Calculated properties

According to DFT (PBEsol), V2MnPd8 (C2/m) (remark: doubtful) has a lowest optical phonon frequency at Γ (imaginary shown as negative) of 93.59 cm^-1.
At the DFT (PBEsol) level, La5P4S (I4/mmm) shows a lowest optical phonon frequency at Γ (imaginary shown as negative) of 49.29 cm^-1.
According to DFT (PBEsol), Cs3ReO4 (I-42m) has a lowest optical phonon frequency at Γ (imaginary shown as negative) of 46.29 cm^-1, a mean electronic dielectric constant ε_∞ of 3.608 and a zero-frequency electronic refractive index (directional average) of 1.900.
At the PET-OMat-S (machine-learned potential) level, Mg3La3IrPd2 (P-62m) shows a lowest optical phonon frequency at Γ (imaginary shown as negative) of 72.31 cm^-1.